DFT results

Within DFT (PBEsol), the (10-10) face of Ge5Si (space group P-62m) (film thickness: 11.9 Å, termination: H) is found to have an ionization potential of 4.4 eV. The (100) face of SrCaHgP2 (space group Cmc21) (film thickness 8.5 Å) was studied in DFT (PBEsol), where its ionization potential equals 4.0 eV. A two-dimensional structure of HfZr2TiS8 (space group Pm) (number of layers: 2) was studied in optB88-vdW, where its ionization potential equals 6.6 eV. The (001) face of BeTl2GeTe4 (space group I-42m) (film thickness 13.1 Å) was studied in DFT (PBEsol), where its ionization potential equals 4.7 eV.